Computed values

With PBEsol, we obtain for tetragonal FeSc2Si2 (P4/mbm) a total magnetic moment per atom of 0.21 Bohr magnetons per atom.